DFT results

SnGe3O8 (Immm) by PBEsol+D3(BJ) → enthalpy of mixing ΔH_mix from the P42/mnm end members SnO2 and GeO2 37.99 meV/atom